First-principles data

1. Ta2WGe2 (#127), -1.5% biaxial strain in the (001) plane: r2SCAN+SOC computed band gap 0.00 eV
2. hexagonal Y2O3 (#164), -1.2% uniaxial strain along [1-100]: mBJ hole mass (harmonic mean over directions) 1.186 m_e
3. FrAg2CuSe2 (C2/m): PET-MAD-S 1.6 (machine-learned potential) (remark: doubtful: it relaxed to a cell whose proportions differ from the given one's by over 8%) volume 33.0 Å³ per atom
4. Ba2Os3O8 (C2/m): PET-OMat-S (machine-learned potential) shear modulus (Hill average) 31.84 GPa, Young's modulus (Hill average) 86.66 GPa, Poisson's ratio (Hill average) 0.361, longitudinal speed of sound in a polycrystal 4.291 km/s, transverse speed of sound in a polycrystal 2.002 km/s, elastic Debye temperature 268.3 K
5. TiVRh (P2/c), at 5 GPa: DFT (r2SCAN) lattice constant a 6.019 Å, lattice constant b 6.122 Å, lattice constant c 9.608 Å, density 7.978 g/cm³, mean distance to the nearest neighbour 2.526 Å, shortest distance from Ti to its first shell of neighbours 2.530 Å
6. Sr2Ga2O5 (#71): DFT (PBEsol) (remark: doubtful) hole mass (harmonic mean over directions) 1.791 m_e
7. Fe5PtCoNi3 (#99), +1.6% biaxial strain in the (001) plane, other dimensions held: MGGAC density of states within about 0.2 eV of the Fermi level 0.655 states/eV per atom, spin polarisation near the Fermi level -61.52 %, largest spin moment on one atom 3.109 μB
8. ScHfIrCo (F-43m), -2% biaxial strain in the (110) plane: MS-PBEl density of states within about 0.2 eV of the Fermi level 0.328 states/eV per atom, mean Fermi velocity 4.862 10⁵ m/s, spin polarisation near the Fermi level 63.84 %, largest spin moment on one atom 1.365 μB